DFT results

1. BiSb5Se9, sheet: PET-OMAD-S (machine-learned potential) (remark: doubtful: the cell and its end members may not have kept one structure) energy of mixing from Sb2Se3 and Bi2Se3 as such sheets -1.385 meV/atom